DFT results

anti-ThCr2Si2-type BiLa2O2, N_O, sublattice concentration 1/10 by optPBE-vdW → density of states within about 0.4 eV of the Fermi level 0.189 states/eV per atom
AlTi2Sr3O9 (space group P-3m1, No. 164), W_Ti, sublattice concentration 1/6 by optPBE-vdW → density of states within about 0.4 eV of the Fermi level 0.265 states/eV per atom
MnFe4PdNi4 (space group P4mm) by DFT (PBEsol) → density of states within about 0.4 eV of the Fermi level 0.941 states/eV per atom, spin polarisation near the Fermi level -24.00 %, largest spin moment on one atom 3.054 μB
InPd (space group P6/mmm, No. 191) by hybrid DFT (HSE06) → density of states within about 0.4 eV of the Fermi level 0.346 states/eV per atom
Al5Ag (space group P3m1, No. 156) by DFT (PBEsol) → density of states within about 0.4 eV of the Fermi level 0.373 states/eV per atom
Cu2NiCo4 (space group R3m, No. 160), Ir_Co (next to 6 Co, 3 Cu and 3 Ni), doped with 6.25% iridium by DFT (PBEsol) → density of states within about 0.4 eV of the Fermi level 1.028 states/eV per atom, spin polarisation near the Fermi level -56.66 %, net spin moment of the cell 26.45 μB, largest spin moment on one atom 1.674 μB
Rh8Sr3B6 (space group Fmmm, No. 69) by HSE12s → density of states within about 0.4 eV of the Fermi level 0.213 states/eV per atom
ordered Ba3.5Sr0.5IrS6 (space group R32, No. 155) by DFT (r2SCAN) (remark: doubtful: the average over energy may be far from the value at the Fermi level itself, and can even change the other way) → density of states within about 0.4 eV of the Fermi level 0.595 states/eV per atom
Ag3Br2Cl2 (space group P-1, No. 2), I_Br, sublattice concentration 1/10 by WC → density of states within about 0.4 eV of the Fermi level 0.468 states/eV per atom
ordered ZnSn0.25Ge0.25Si0.5As2 (space group P1, No. 1) by MS1 → density of states within about 0.4 eV of the Fermi level 0.082 states/eV per atom
NiPtGe2 (space group P2_1/m, No. 11), Au_Pt, doped with 25% gold by rev-vdW-DF2 → density of states within about 0.4 eV of the Fermi level 0.374 states/eV per atom
Ag2Au (space group Immm, No. 71), Cu_Au, sublattice concentration 1/9 by r²SCAN+SOC → density of states within about 0.4 eV of the Fermi level 0.269 states/eV per atom
SrCuMnSe3 (space group P21/m) by BEEF-vdW → density of states within about 0.4 eV of the Fermi level 0.378 states/eV per atom, spin polarisation near the Fermi level 85.28 %, largest spin moment on one atom 3.741 μB
Sc5RuAu4 (space group P4/mmm), Lu substituting for Sc (site 1 of 3), 5% Lu by DFT (PBEsol) (remark: doubtful: the k-mesh, or the interpolation on it, may be too coarse) → density of states within about 0.4 eV of the Fermi level 0.714 states/eV per atom
ZnAg4 (space group C2/m, No. 12), Li_Ag (next to 8 Ag and 4 Zn), sublattice concentration 1/28 by DFT (r2SCAN) → density of states within about 0.4 eV of the Fermi level 0.255 states/eV per atom
Sn2Al19Pt28La7 (space group P1, No. 1), short dopant–dopant distance by r²SCAN-L → density of states within about 0.4 eV of the Fermi level 0.306 states/eV per atom
Cu6Ca3As3SbP2 (space group P31m, No. 157) by hybrid DFT (HSE06) → density of states within about 0.4 eV of the Fermi level 0.501 states/eV per atom
Zr6C3O2 (space group C2/m), neutral Zr vacancy (site 2 of 2), 33-atom cell by TM → density of states within about 0.4 eV of the Fermi level 0.295 states/eV per atom
BaRh3Ge2 (space group Imma), As substituting for Ge, 1 in 12 by r²SCAN+SOC → density of states within about 0.4 eV of the Fermi level 0.366 states/eV per atom
Rh6WMg (space group P4/mmm, No. 123), Ca_Mg, sublattice concentration 1/4 by r²SCAN+SOC → density of states within about 0.4 eV of the Fermi level 0.811 states/eV per atom
In3PtMg12 (space group P4/mmm, No. 123) by AM05 → density of states within about 0.4 eV of the Fermi level 0.413 states/eV per atom
TaS2 (space group R-3m), Pt substituting for Ta, 25% Pt by DFT-LDA → density of states within about 0.4 eV of the Fermi level 0.391 states/eV per atom
Ti4Co7Ge6 (space group Im-3m), neutral Co vacancy (4-fold site), 34-atom cell by DFT (PBEsol) (remark: doubtful: the average over energy may be far from the value at the Fermi level itself, and can even change the other way) → density of states within about 0.4 eV of the Fermi level 0.678 states/eV per atom
InAg3La3 (space group P-1, No. 2), La_i^0, supercell size: 28 atoms by DFT (r2SCAN) → density of states within about 0.4 eV of the Fermi level 0.898 states/eV per atom
Au6BaSi8 (space group R-3, No. 148), Ge_Si (6-fold site), sublattice concentration 1/16 by DFT (PBEsol) → density of states within about 0.4 eV of the Fermi level 0.352 states/eV per atom
Pd2LaMg (space group R-3m, No. 166) by optB86b-vdW → density of states within about 0.4 eV of the Fermi level 0.469 states/eV per atom
AuPtMg2Ba (space group Fmm2, No. 42) by SCAN+rVV10 → density of states within about 0.4 eV of the Fermi level 0.400 states/eV per atom
Cu5Mo (space group R-3c, No. 167), V_Cu^0 (next to 9 Cu and 3 Mo), supercell size: 36 atoms by hybrid DFT (HSE06) → density of states within about 0.4 eV of the Fermi level 0.549 states/eV per atom
Ge3Si8C (space group Cm, No. 8), V_Ge^0 (next to 2 Ge and 2 Si), supercell size: 36 atoms by hybrid DFT (HSE06) → density of states within about 0.4 eV of the Fermi level 0.057 states/eV per atom
Co6FeP4 (space group P-6m2, No. 187), Ni_Co (4-fold site), sublattice concentration 1/18 by r²SCAN+rVV10 (remark: not the ground state; doubtful: the cells may be in different spin or electronic states, so their differences needn't come from the stated change) → density of states within about 0.4 eV of the Fermi level 0.579 states/eV per atom, spin polarisation near the Fermi level -35.50 %, net spin moment of the cell 10.7 μB, largest spin moment on one atom 3.077 μB
Ni2Pt3Y (space group P6/mmm, No. 191) by hybrid DFT (HSE06) → density of states within about 0.4 eV of the Fermi level 0.608 states/eV per atom
GaMo6Si (space group Pm-3, No. 200), In_Si, sublattice concentration 1/4 by DFT (PBEsol) → density of states within about 0.4 eV of the Fermi level 0.477 states/eV per atom